Crystal & System & Functional & Remark & Result \\
\hline
rutile TiO2 with 1 Al for Ti and 1 F for O in 8 formula units & lowest arrangement found, (101) film clamped to the lattice of SnO2, space group P1 & r2SCAN+rVV10 & not checked against measurements; for one orientation of the dopants & fraction of O character at the top of the valence band 0.95; normalised weight w_Ti at the conduction band edge 0.95; normalised weight w_O at the conduction band edge 0.05 \\
N/F-substituted BaTiO$_3$ in the perovskite structure (1 O-site N and 1 O-site F per 8 f.u.) & stress-free Cm structure, most stable atomic arrangement found & r2SCAN+rVV10 & not checked against measurements & fraction of O character at the top of the valence band 0.61; fraction of N character at the top of the valence band 0.30; fraction of Ti character at the top of the valence band 0.05; normalised weight w_Ti at the conduction band edge 0.93; normalised weight w_O at the conduction band edge 0.05 \\
SrTiO$_3$ in its perovskite form & coherent (110) epilayer on BaSnO$_3$ substrate, SG Cc & r2SCAN+rVV10 & not checked against measurements & fraction of O character at the top of the valence band 0.97; normalised weight w_Ti at the conduction band edge 0.87; normalised weight w_O at the conduction band edge 0.10 \\
superlattice of alternating (111) layers of perovskite SrTiO$_3$ and BaZrO$_3$ & 3 and 1 cation planes in turn, stress-free, space group R3 & r2SCAN+rVV10 & not checked against measurements & fraction of O character at the top of the valence band 0.98; normalised weight w_Ti at the conduction band edge 0.86; normalised weight w_Zr at the conduction band edge 0.07 \\
perovskite SrTiO3 with 1 Zr for Ti in 4 formula units & (001) film clamped to the lattice of SrRuO3, space group P4 & r2SCAN+rVV10 & not checked against measurements; functionals give different space groups; for one orientation of the dopants & fraction of O character at the top of the valence band 0.98; normalised weight w_Ti at the conduction band edge 0.96 \\
Ge-substituted anatase TiO$_2$ (1 Ge on Ti sites per 16 formula units) & space group P$\bar{4}$m2, zero stress & r2SCAN+rVV10 & not checked against measurements & fraction of O character at the top of the valence band 0.97; normalised weight w_Ti at the conduction band edge 0.98 \\
rock-salt MgO with 1 Be for Mg in 16 formula units & (001) film at +1% biaxial strain, space group Cm & r2SCAN+rVV10 & not checked against measurements & fraction of O character at the top of the valence band 0.98; normalised weight w_O at the conduction band edge 0.50; normalised weight w_Mg at the conduction band edge 0.43; normalised weight w_Be at the conduction band edge 0.07 \\
periodic stack of TiO$_2$ and GeO$_2$ (001) layers sharing one rutile lattice & 1 and 1 cation planes in turn, stress-free, space group Cmmm & r2SCAN+rVV10 & not checked against measurements & fraction of O character at the top of the valence band 0.99; normalised weight w_Ti at the conduction band edge 0.72; normalised weight w_Ge at the conduction band edge 0.17; normalised weight w_O at the conduction band edge 0.11 \\
rock-salt MgO with 8 Ca for Mg in 16 formula units & one quasi-random cell, stress-free, space group P1 & r2SCAN+rVV10 & not checked against measurements & fraction of O character at the top of the valence band 0.98; normalised weight w_Ca at the conduction band edge 0.40; normalised weight w_O at the conduction band edge 0.32; normalised weight w_Mg at the conduction band edge 0.27 \\
(Ga + Sb)-doped rutile TiO$_2$ (8-f.u. cell, Ti sites substituted with 4 Ga and 4 Sb) & most stable ordering identified (P$\bar{4}$21m), optimized at zero stress & r2SCAN+rVV10 & not checked against measurements & fraction of O character at the top of the valence band 1; normalised weight w_O at the conduction band edge 0.38; normalised weight w_Sb at the conduction band edge 0.35; normalised weight w_Ga at the conduction band edge 0.27 \\
Ce-doped SrTiO$_3$ perovskite (1 Ce replacing Ti per 4 f.u.) & P1 symmetry, relaxed to zero stress & r2SCAN+rVV10 & not checked against measurements & fraction of O character at the top of the valence band 0.84; fraction of Ce character at the top of the valence band 0.13; normalised weight w_Ce at the conduction band edge 0.99 \\
rutile TiO2 with 2 Al for Ti and 2 Ta for Ti in 8 formula units & lowest arrangement found, stress-free, space group Imma & r2SCAN+rVV10 & not checked against measurements & fraction of O character at the top of the valence band 0.98; normalised weight w_Ti at the conduction band edge 0.83; normalised weight w_O at the conduction band edge 0.09; normalised weight w_Ta at the conduction band edge 0.06 \\
rutile-phase TiO$_2$ containing 1 Al and 1 V in place of Ti atoms per 8 formula units & lowest-energy configuration found, zero stress, space group P1 & r2SCAN+rVV10 & not checked against measurements & fraction of O character at the top of the valence band 0.98; normalised weight w_V at the conduction band edge 0.59; normalised weight w_Ti at the conduction band edge 0.26; normalised weight w_O at the conduction band edge 0.15 \\
8-formula-unit perovskite SrHfO$_3$ cell containing 2 H in interstitial positions and 1 vacant Sr site & unstressed, most stable arrangement identified, Pm space group & r2SCAN+rVV10 & not checked against measurements & fraction of O character at the top of the valence band 0.96; normalised weight w_Hf at the conduction band edge 0.81; normalised weight w_Sr at the conduction band edge 0.13; normalised weight w_O at the conduction band edge 0.06 \\
periodic stack of TiO$_2$ and SnO$_2$ (100) layers sharing one rutile lattice & stacking: 3/3 cation planes, applied stress: none, space group: P2 & r2SCAN+rVV10 & not checked against measurements & fraction of O character at the top of the valence band 0.99; normalised weight w_Ti at the conduction band edge 0.67; normalised weight w_O at the conduction band edge 0.18; normalised weight w_Sn at the conduction band edge 0.15 \\
perovskite CaTiO$_3$:La,Ga (1 La_Ca + 1 Ga_Ti per 8 f.u.) & one SQS realization, zero-stress geometry, s.g. P1 & r2SCAN+rVV10 & not checked against measurements & fraction of O character at the top of the valence band 0.94; normalised weight w_Ti at the conduction band edge 0.94 \\